Compound & Space group & System & measured & Method & Result \\
\hline
orthorhombic Ti$_{2}$Cr & Cmcm & +1.2% axial strain in the [010] direction & - & r2SCAN & a 3.059 Å; length of lattice vector b 12.98 Å; c 4.571 Å; crystallographic density D$_{x}$ 5.407 g/cc; mean nearest-neighbour (NN) spacing 2.468 Å; minimum distance from Ti to its nearest neighbors 2.464 Å \\
orthorhombic ZrSe$_{5}$ & Cmcm & -1.6% axial strain in the [001] direction & - & r2SCAN+D3(BJ) & a 3.717 Å; length of lattice vector b 13.81 Å; c 12.15 Å; crystallographic density D$_{x}$ 5.179 g/cc; mean nearest-neighbour (NN) spacing 2.544 Å; minimum distance from Zr to its nearest neighbors 2.730 Å \\
monoclinic SiTeI & C2/m & - & - & r2SCAN+D3(BJ) & a 15.09 Å; length of lattice vector b 3.909 Å; c 8.014 Å; crystallographic density D$_{x}$ 4.397 g/cc; mean nearest-neighbour (NN) spacing 2.437 Å; mean separation ⟨d⟩ between silicon and its 4 closest neighbors 2.461 Å \\
cubic HfIrCuAl & F$\bar{4}$3m & - & - & r2SCAN & a 6.252 Å; crystallographic density D$_{x}$ 12.53 g/cc; mean nearest-neighbour (NN) spacing 2.707 Å \\
CaZr2Pt2 & I4/mmm & - & - & r2SCAN & a 4.652 Å; c 10.66 Å; crystallographic density D$_{x}$ 8.820 g/cc; mean nearest-neighbour (NN) spacing 2.831 Å \\
tetragonal ordered Mg$_{0.4}$Zn$_{0.6}$Te & I$\bar{4}$m2 & - & - & r2SCAN & a 4.408 Å; c 31.50 Å; crystallographic density D$_{x}$ 4.789 g/cc; mean nearest-neighbour (NN) spacing 2.688 Å; minimum distance from Zn to its nearest neighbors 2.663 Å; longest Zn–neighbour distance in the first coordination sphere 2.666 Å \\
L12 ZrAl$_{3}$ & Pm$\bar{3}$m & P = 6 GPa & ZrAl3 (tetragonal, I4/mmm) at ambient pressure: density = 4.1 g/cm³; ZrAl3 (L1_2, Pm-3m) at ambient pressure: a = 4.073 Å (metastable cubic phase) & r2SCAN & a 4.019 Å; crystallographic density D$_{x}$ 4.404 g/cc; mean nearest-neighbour (NN) spacing 2.842 Å; minimum distance from Zr to its nearest neighbors 2.842 Å; longest Zr–neighbour distance in the first coordination sphere 2.842 Å; (V − V$_{0}$)/V$_{0}$ -4.780 % \\
tetragonal Rh$_{3}$NiAl$_{2}$ & P4/mmm & - & - & r2SCAN & a 2.969 Å; crystallographic density D$_{x}$ 8.987 g/cc; mean nearest-neighbour (NN) spacing 2.554 Å; mean separation ⟨d⟩ between nickel and its 14 closest neighbors 2.724 Å \\